| crystal | case | method | remark | transition level above valence band of 4H-SiC (+2/+1) [eV] |
|---|---|---|---|---|
| C dangling bond (backed by three Si, a C adatom over a second-layer C) with added H near the interface of nitrided SiO2 on the polar faces of 4H-SiC | depth 0.4 Å in the nitrided amorphous SiO2 from interface 1 with the Si-face (0001) 4H-SiC | HISS | one site in one model; a lower structure may be missing; the defect moves or rebonds away from this site; a nearby site is lower; a lower state of another sort isn't counted; the same calculation in HSE06 missed its lab check | 0.26 |